{"formula": "bare (110)-oriented molybdenum surface", "case": "surface Mo atom (bonded to 10 Mo, and to S of the adsorbate; 0.1 Å above the adsorbate-free surface's top heavy atom; one of 2 alike) beside intact adsorbed EtSH, coverage 0.89 per nm²", "xc": "r2SCAN ΔSCF on r2SCAN+rVV10 geometries", "remark": "its lab check passed, but had no case like this; at best metastable, as a reacted form is lower", "E_B(Mo 3d5/2) (E_F = 0, calibrated to one experimental line) [eV]": 227.72, "ΔBE(Mo 3d5/2) vs. the substrate peak [eV]": -0.17, "initial-state Mo 3d5/2 chemical shift referenced to the substrate signal [eV]": -0.07, "core-hole screening contribution to the Mo 3d5/2 BE shift relative to the substrate signal [eV]": -0.10}
{"formula": "isolated system of one neutral fluorine atom and one neutral platinum atom", "case": "lowest electronic state found, relative to the separate atoms", "xc": "scalar-relativistic ωB97M-V", "remark": "not checked against measurements", "pair potential V(r) at r = 0.25 Å [eV]": 6743.0, "pair potential V(r) at r = 0.3 Å [eV]": 4334.8, "pair potential V(r) at r = 0.35 Å [eV]": 2894.0, "pair potential V(r) at r = 0.4 Å [eV]": 2010.3, "pair potential V(r) at r = 0.45 Å [eV]": 1438.4, "pair potential V(r) at r = 0.5 Å [eV]": 1045.9}
{"formula": "bare (0001)-oriented cobalt surface", "case": "C atom (in C6H6N; bonded to H and 2 C, and to 2 Co of the surface) of the adsorbed product of the step aniline → NHPh* + H* (aniline dissociates at a bond to H), coverage 1.19 per nm²", "xc": "r2SCAN+rVV10", "remark": "the product may have lower forms", "bond length d(C-H) [Å]": 1.10, "minimum bond distance r_min(C–C) [Å]": 1.43, "longest C–C bond [Å]": 1.44, "shortest C–Co bond length to the surface [Å]": 2.30, "longest adsorbate–surface C–Co bond [Å]": 2.36, "height above the topmost non-hydrogen atom of the adsorbate-free surface [Å]": 1.9}
{"formula": "TiSi2", "sg": "Fddd", "case": "Co on Ti's site", "xc": "optB86b-vdW on r2SCAN geometries", "remark": "not checked against measurements", "solution energy of Co relative to bulk Co and bulk Ti [eV]": 1.76}
{"formula": "the reaction cyclo[C(CHCH)CCCHCH]* + O* → cyclo[C(CHC)CCCHCH]* + OH* on Ru(10-15)", "xc": "optB88-vdW//rev-vdW-DF2", "remark": "not checked against measurements", "reaction energy with each species adsorbed separately [eV]": 0.15}
{"formula": "amorphous SiO2 with a surface OH concentration of 4.1 per nm²", "case": "reaction OH* + CF3COOH → O2CCF3* + H2O (surface group's replacement), 1.45 nm² cell", "xc": "RPBE//r2SCAN+rVV10", "remark": "not checked against measurements; one patch of a glass that a learned potential made", "adsorption energy before reaction (negative if bound) [eV]": -0.09, "reaction energy from separated reactants to separated products [eV]": 0.26, "energy of the separated products relative to the separated reactants, at the best site found [eV]": 0.26, "reaction energy to the adsorbed product state, referenced to the separated reactants, before desorption [eV]": 0.06, "energy of desorption of the gaseous product [eV]": 0.21}
{"formula": "gaseous Ni(OH)2", "case": "name: dihydroxonickel", "xc": "ωB97M-V//ωB97X-D3(BJ)", "Ni 3d weight in the excess-electron MO of the relaxed anion [%]": 70, "Ni 4s weight in the excess-electron MO of the relaxed anion [%]": 25, "rms radius of the added electron's orbital at the anion equilibrium geometry [Å]": 1.2}
{"formula": "interstitial O in amorphous In-Ga-Zn-O with an In:Ga:Zn atomic ratio of 1:1:4", "case": "at a site where it rests at charge 0 as a peroxide ion, with O bonded to Zn at 2.00 Å, In at 2.23 Å, and O bonded to Zn at 1.97 Å, Zn at 1.98 Å, Fermi level at the conduction band minimum, against ½O2", "xc": "DFT-r2SCAN", "remark": "a learned potential made the glass; not checked against measurements, and a related check on crystals missed; one site in one model", "defect formation energy E^f[X^q] for q = 0 [eV]": 0.56}
{"formula": "gas-phase reaction ZrCl3(SMe) → ZrCl3 + SMe", "xc": "ωB97M-V//PBE0-D3(BJ)", "remark": "not checked against measurements", "DH_298 (bond dissociation enthalpy) [kJ mol⁻¹]": 340.4, "Gibbs free energy of reaction at 298 K and 1 bar [kJ mol⁻¹]": 293, "Gibbs free energy of reaction at 500 K and 1 bar [kJ mol⁻¹]": 259, "Gibbs free energy of reaction at 700 K and 1 bar [kJ mol⁻¹]": 227}
{"formula": "B at the Σ7(321)[-111] symmetric tilt GB in fcc Ir", "case": "1.21 solute atoms per nm²", "xc": "RPBE", "remark": "the same calculation in r2SCAN missed its lab check", "lowest segregation energy E_seg,min with respect to the most stable solute site in bulk Ir (negative if bound) [eV]": -1.49}
{"formula": "IrCl(CO)⁻ formation through loss of neutral CO in DEA to gaseous IrCl(CO)2", "xc": "B2GP-PLYP-D3(BJ)//ωB97X-D3(BJ)", "remark": "not checked against measurements", "0 K thermochemical limit for the reaction [eV]": -0.65}
{"formula": "gas-phase reaction AlMe2(NHiPr) → AlHMe2 + HN=CMe2", "xc": "transition-state theory on ωB97M(2)//PBE0-D3(BJ)", "remark": "not checked against measurements; the saddle lies below the separated products", "log10[k∞(200 °C)/s⁻¹]": -3.0, "log10[k∞(300 °C)/s⁻¹]": -0.1, "log10[k∞(400 °C)/s⁻¹]": 1.9}
{"formula": "amorphous InGaZnO4 (a-InGaZnO4)", "case": "O atom (bonded to 1 In, 1 Ga and 2 Zn; 3.38 Å from the defect) at an O vacancy holding one H (charge -1; as H on metal; the missing O was bonded to 1 In, 1 Ga and 1 Zn; nearest metals In at 1.9 Å, Ga at 2.1 Å, Zn at 2.1 Å, Ga at 2.8 Å and Ga at 3.2 Å)", "xc": "DFT-r2SCAN", "remark": "such values missed their lab check; a learned potential made the glass; it may ionize in a larger cell; metals trap two of the electrons, and in HSE06 such forms are almost never as stable as charge +1", "¹⁷O C_Q [MHz]": -2.14, "EFG tensor asymmetry": 0.08}
{"formula": "the gas-phase dissociative ionization e⁻ + CHF2I → CHFI⁺ + F + 2 e⁻", "xc": "r2SCAN-D4//ωB97X-D3(BJ)", "0 K thermochemical limit for the reaction [eV]": 13.02}
{"formula": "diamond cubic silicon", "sg": "Fd-3m", "case": "Zn_{Si}-C_{Si} pair, charge -1, spin 1/2, about Cs symmetry, nucleus: Si with 3 Si at 2.34 to 2.36 Å and 1 Zn at 2.42 Å, 3.78 Å from the atom with the most spin", "xc": "DD-PBE0 on HSE06 geometries", "remark": "rough, as it's sensitive to the k-mesh; the isotropic part lacks core polarization", "isotropic part of the ²⁹Si hyperfine tensor [MHz]": 8.64, "²⁹Si anisotropic HFCC A_aniso (A∥ = A_iso + 2A_aniso) [MHz]": -0.92}
{"formula": "SiMe2(OMe)2 adsorbed on hydroxylated α-Al2O3(0001), with 15.3 bridging OH per nm²", "case": "coverage 0.73 per nm², intact", "xc": "RPBE-D3//r2SCAN+rVV10", "remark": "not checked against measurements", "energy of adsorption, negative when adsorption is favorable [eV]": -0.83}
{"formula": "bare wurtzite ZnO(10-10) surface", "case": "Si atom (in C3H9Si; bonded to 3 C, and to O of the surface) of the adsorbed product of the step SiMe3(NMe2) → SiMe3* + NMe2*, coverage 0.75 per nm²", "xc": "r2SCAN ΔSCF on r2SCAN+rVV10 geometries", "remark": "not checked against measurements; the product may have lower forms", "Si 2p3/2 core-level shift relative to Si bonded to N and 3 C in gas-phase SiMe3(NMe2) [eV]": 0.48, "initial-state part of the Si 2p3/2 shift (relative to Si bonded to N and 3 C in gaseous SiMe3(NMe2)) [eV]": 1.61, "final-state (screening) part of the Si 2p3/2 shift (relative to Si bonded to N and 3 C in gaseous SiMe3(NMe2)) [eV]": -1.13}
{"formula": "gaseous SnCl(thf)", "case": "name: chloro(tetrahydrofuran)tin", "xc": "ωB97M-V//ωB97X-D3(BJ)", "remark": "not checked against measurements", "IE_ad [eV]": 5.88}
{"formula": "gas-phase reaction W(NtBu)2(OiPr)2 → W(NtBu)2H(OiPr) + Me2CO", "xc": "PBE0-D3(BJ)", "remark": "not checked against measurements", "Δ‡H at 298 K (one step) [kJ mol⁻¹]": 158.6, "Δ‡S (one step, 298 K, 1 bar) [J/(mol K)]": -1}
{"formula": "LuNiSn4", "sg": "Cmmm", "case": "r2SCAN structure, axes a < c < b", "xc": "LAK + Boltzmann transport with a constant relaxation time", "remark": "the same calculation in r2SCAN missed its lab check on Hall coefficients for a constant mean free path; a component's sign depends on the scattering that is assumed; so anisotropic that a polycrystal's value can lie far from the mean", "ordinary R_H at 295 K (H ∥ a, low-field limit, negative if electron-like) [×10⁻¹⁰ m³/C]": 9.80, "normal Hall coefficient at 295 K (low field along b, negative for n-type conduction) [×10⁻¹⁰ m³/C]": -0.592, "R_H (ordinary, B → 0, B ∥ c, T = 295 K, negative if electron-like) [×10⁻¹⁰ m³/C]": 8.91, "ordinary Hall coefficient R_0 in the weak-field limit at 295 K, averaged over directions (negative for electron-like carriers) [×10⁻¹⁰ m³/C]": 6.04}
{"formula": "Ru(EtCp)2 adsorbed on bare rutile TiO2(110)", "case": "coverage 0.87 per nm², intact", "xc": "rev-vdW-DF2//r2SCAN+rVV10", "remark": "not checked against measurements; depends on the slab's thickness", "energy of adsorption, negative when adsorption is favorable [eV]": -0.99}
{"formula": "the aqueous cleavage of the Si-N bond of Si(NH2)2F-NHSiH3 (a cluster model of silicon nitride) by H2PO4⁻", "case": "3 further explicit waters, etchant at 1 mol/L, associative path", "xc": "LC-ωPBE-D3(BJ)/SMD//B3LYP-D4", "remark": "this method missed its lab check; a structure keeps a stray imaginary mode", "G(product complex) − G(separated reactants) at 25 °C [kJ mol⁻¹]": -58.5}
{"formula": "amorphous mixed oxide of indium, gallium and zinc in the atomic proportions 3:1:2", "case": "In atom (bonded to 5 O; 3.32 Å from the defect) at an O vacancy holding two H (charge 0; as two H on metals; the missing O was bonded to 2 In and 1 Ga; nearest metals In at 1.8 Å, Ga at 2.1 Å, In at 2.4 Å, Ga at 3.1 Å and Zn at 3.4 Å)", "xc": "DFT-r2SCAN", "remark": "not checked against measurements; a learned potential made the glass; includes a lasting rearrangement of the glass; with the core hole its sign may differ", "initial-state indium 1s core-electron binding energy minus its mean value in the film without defects [eV]": 0.28, "initial-state In 1s core-level binding energy shift relative to the same atom in the defect-free structure [eV]": -0.18}
{"formula": "HfO2:Al,Si (P21/c monoclinic), Al on 6.25% and Si on 3.12% of cation sites, compensating vacancies on 1.56% of O sites", "case": "stress-free, one quasi-random Hf29Al2SiO63 cell", "xc": "r2SCAN+rVV10", "remark": "not checked against measurements", "polycrystalline bulk modulus in the Hill approximation [GPa]": 209, "G_H [GPa]": 91}
{"formula": "reconstructed, F-bearing fluorinated monoclinic HfO2(-111) after substitution of F for O (3.1 O sites per nm², 2 F per site)", "case": "1.31 nm² cell", "xc": "HSE06//r2SCAN+rVV10", "remark": "a rebuilt layer, which a real surface needn't reach", "valence-band maximum (VBM) of the upper half-slab on the absolute vacuum scale [eV]": -10.86, "conduction band edge of the slab's upper half on the absolute (vacuum) scale [eV]": -3.91}
{"formula": "bare W(100)", "case": "one impact of a neutral 25 eV He atom, incident along the normal, on a line that passes 1.18 Å from W at the top and 1.37 Å from W 1.5 Å below the top, slab at 0 K, at the moment of the greatest force on the projectile", "xc": "r2SCAN molecular dynamics", "remark": "one trajectory, not a mean", "force on the bombarding species [eV/Å]": 70.9, "distance r from the incident particle to the nearest W atom [Å]": 1.06, "depth of the impinging particle referenced to the topmost atom of the host (positive downwards) [Å]": 0.36, "kinetic energy (KE) of the impinging particle [eV]": 3.01}
{"formula": "4H-silicon carbide", "case": "V_{C}-P_{C} pair, 4H polytype, charge 0, spin 1/2, on the hexagonal site of C and the quasi-cubic site of C, about Cs symmetry, nucleus: Si with 2 C at 1.95 Å, 1 P at 2.26 Å and 1 Si at 2.37 Å, 2.83 Å from the atom with the most spin", "xc": "DFT-HSE06", "remark": "this charge is never the stable one; the isotropic part lacks core polarization", "isotropic part of the ²⁹Si hyperfine tensor [MHz]": 7.69, "²⁹Si anisotropic HFCC A_aniso (A∥ = A_iso + 2A_aniso) [MHz]": -4.06}
{"formula": "protonolysis reaction SiH2I2(g) + HCl(g) → SiHClI2(g) + H2(g)", "xc": "ωB97M-V//ωB97X-D3(BJ)", "Δ_rH(298 K) [kJ mol⁻¹]": -76.4, "ΔG_rxn (100 °C, 1 bar) [kJ mol⁻¹]": -68.9, "ΔG_rxn (200 °C, 1 bar) [kJ mol⁻¹]": -67.1, "ΔG_rxn (300 °C, 1 bar) [kJ mol⁻¹]": -65.5, "ΔG_rxn (400 °C, 1 bar) [kJ mol⁻¹]": -64.1}
{"formula": "wurtzite-structure AlN with 25% of its cation sites occupied by Sc", "case": "(0001) film at -3% biaxial strain, one quasi-random Al36Sc12N48 cell", "xc": "DFT-PBEsol", "remark": "not checked against measurements", "c-axis longitudinal acoustic velocity with piezoelectric stiffening [km s⁻¹]": 9.71}
{"formula": "tin on the gallium site with added hydrogen near the interface of a-HfO2 on a-InGaZnO4", "case": "6.2 Å into the amorphous InGaZnO4 from interface 1", "xc": "HISS", "remark": "one site in one model; shallow levels aren't counted", "only stable charge state within the gap of amorphous InGaZnO4 [e]": 2}
{"formula": "Rh65N35 (amorphous)", "case": "melt-quenched", "xc": "DFT-PBEsol", "remark": "some light atoms bonded to each other; partly a metal with trapped N2 molecules; not fully relaxed; a learned potential made the glass", "typical d_NN(N–N) [Å]": 2.78, "N-to-closest-Rh separation (typ.) [Å]": 1.92, "typical d_NN(Rh–Rh) [Å]": 2.63}
{"formula": "the gas-phase reaction Sc(Me-amd)3 → Sc(Me-amd)2(CH3) + CH3NCNCH3", "case": "Me-amd: N,N'-dimethylacetamidinate", "xc": "ωB97M-V//PBE0-D3(BJ)", "remark": "this method missed its lab check on main-group barriers; the saddle lies below the separated products; a bond opens before this saddle, over an unknown barrier", "one-step enthalpy of activation, 298 K [kJ mol⁻¹]": 249.2}